First-principles data

According to r2SCAN + one-dimensional multiphonon theory with HSE06 coupling, a Sb substitutional on N (Sb_N) in hexagonal GaN (total magnetic moment 1 μB for q = +3 and 2 μB for q = +2) (remark: the spin is unsure; a lower electronic state was found; one charge would lose its carrier to a band; from an extrapolated curve; other routes probably dominate; such values missed their lab check badly, and real capture can be far faster) has a direct multiphonon capture cross-section at 300 K (electron capture at charge +3) of 1.5e-16 cm².

According to DD-r2SCAN + one-dimensional multiphonon theory with HSE06 coupling, a Ru substitutional on Hf (Ru_Hf) in monoclinic HfO2 (total magnetic moment 3 μB for q = +1 and 2 μB for q = 0) (remark: the host also self-traps holes; depends on where the coupling is taken; such values missed their lab check badly, and real capture can be far faster) has a direct multiphonon capture cross-section at 300 K (hole capture at charge 0) of 9e-22 cm².

According to HSE06 + one-dimensional multiphonon theory, Tc on Ga's site in zinc-blende GaP (F-43m) (net spin 1 μB at charge +1 and 0 μB at charge 0) (remark: other routes probably dominate; such values missed their lab check badly, and real capture can be far faster) has a direct multiphonon capture cross-section at 300 K (hole capture at charge 0) of 2.5e-18 cm², a direct multiphonon capture cross-section at 150 K (hole capture at charge 0) of 1.9e-18 cm², a direct multiphonon capture cross-section at 450 K (hole capture at charge 0) of 3e-18 cm², a direct multiphonon capture coefficient at 300 K (hole capture at charge 0) of 3.6e-11 cm³/s and an activation energy of the capture cross-section near 300 K (hole capture at charge 0) of 0.01 eV.

At the HISS + one-dimensional multiphonon theory with HSE06 coupling level, a Re substitutional on Si (Re_Si) in 4H-SiC (Si(k) site, total magnetization 2 μ_B (q = +1) and 1 μ_B (q = 0)) (remark: from an extrapolated curve; other routes probably dominate; depends on where the coupling is taken; such values missed their lab check badly, and real capture can be far faster) shows a direct multiphonon capture cross-section at 300 K (electron capture at charge +1) of 1.4e-20 cm².

According to HISS + one-dimensional multiphonon theory with HSE06 coupling, a Se substitutional on N (Se_N) in beta-Si3N4 (N site with Si coordination number 3 and average bond distance 1.73 Å, supercell moment 0 μB for charge +1, 1 μB for charge 0, metastable atomic arrangement for charge +1) (remark: one charge is never the lowest (negative U); one vibration describes it poorly; from an extrapolated curve; near or past the s-wave limit, so it only shows fast capture; such values missed their lab check badly, and real capture can be far faster) has a direct multiphonon capture cross-section at 300 K (electron capture at charge +1) of 5.5e-13 cm².

At the r2SCAN + one-dimensional multiphonon theory with HSE06 coupling level, a Br substitutional on O (Br_O) in alpha-quartz SiO2 (P3221, #154) (total magnetic moment 1 μB for q = 0 and 0 μB for q = -1) (remark: near or past the s-wave limit, so it only shows fast capture; such values missed their lab check badly, and real capture can be far faster) shows a direct multiphonon capture cross-section at 300 K (electron capture at charge 0) of 4.2e-13 cm².

At the HISS + one-dimensional multiphonon theory with HSE06 coupling level, an Ir substitutional on Ga (Ir_Ga) in CuAu-I ordered InGaAs2 (total magnetic moment 1 μB for q = +1 and 2 μB for q = 0) (remark: the spin is unsure; from an extrapolated curve; such values missed their lab check badly, and real capture can be far faster) shows a direct multiphonon capture cross-section at 300 K (hole capture at charge 0) of 5.3e-15 cm².

At the r2SCAN + one-dimensional multiphonon theory with HSE06 coupling level, interstitial Ru in α-Al2O3 (R-3c) (net spin 1 μB at charge +1 and 2 μB at charge 0) (remark: the spin is unsure; from an extrapolated curve; near or past the s-wave limit, so it only shows fast capture; such values missed their lab check badly, and real capture can be far faster) shows a direct multiphonon capture cross-section at 300 K (electron capture at charge +1) of 1.8e-13 cm².

According to HISS + one-dimensional multiphonon theory with HSE06 coupling, a Pt substitutional on Ga (Pt_Ga) in beta-Ga2O3 (C2/m, #12) (6-coordinate Ga site, mean Ga–O bond length 2.00 Å, spin-only moments 0 μB (charge +1) and 1 μB (charge 0)) (remark: the host also self-traps holes; such values missed their lab check badly, and real capture can be far faster) has a direct multiphonon capture cross-section at 300 K (hole capture at charge 0) of 1.3e-24 cm².

According to HISS + one-dimensional multiphonon theory with HSE06 coupling, the O vacancy (V_O) in monoclinic ZrO2 (P21/c, #14) (O site with Zr coordination number 3 and average bond distance 2.09 Å, supercell moment 1 μB for charge +1, 0 μB for charge 0, metastable atomic arrangement for charge 0) (remark: other routes probably dominate; such values missed their lab check badly, and real capture can be far faster) has a direct multiphonon capture cross-section at 300 K (electron capture at charge +1) of 3.3e-15 cm².

At the HSE06 + one-dimensional multiphonon theory level, interstitial H neighboring the Zn vacancy (H_i–V_Zn) in InGaZnO4 (P2/m, #10) (ordered-cation model, N↑ − N↓ equivalent to 1 μB at q = 0 and 0 μB at q = -1) (remark: one charge is never the lowest (negative U); the carrier changes its orbital on the way; from an extrapolated curve; other routes probably dominate; near or past the s-wave limit, so it only shows fast capture; such values missed their lab check badly, and real capture can be far faster) shows a direct multiphonon capture cross-section at 300 K (hole capture at charge -1) of 9.5e-15 cm², a direct multiphonon capture cross-section at 150 K (hole capture at charge -1) of 6.1e-15 cm², a direct multiphonon capture cross-section at 450 K (hole capture at charge -1) of 1.1e-14 cm², a direct multiphonon capture coefficient at 300 K (hole capture at charge -1) of 7.7e-08 cm³/s and an activation energy of the capture cross-section near 300 K (hole capture at charge -1) of 0.01 eV.

According to HISS + one-dimensional multiphonon theory with HSE06 coupling, a Cu substitutional on In (Cu_In) in cubic In2O3 (6-coordinate In site, mean In–O bond length 2.18 Å, spin-only moments 3 μB (charge +1) and 2 μB (charge 0)) (remark: the spin is unsure; the carrier changes its orbital on the way; from an extrapolated curve; other routes probably dominate; such values missed their lab check badly, and real capture can be far faster) has a direct multiphonon capture cross-section at 300 K (electron capture at charge +1) of 2.3e-22 cm².